Calculated properties

1. cubic diamond (carbon), (111)-oriented surface, hydrogen-terminated film, 10.3 Å thick: LDA E_vac − E_VBM 3.83 eV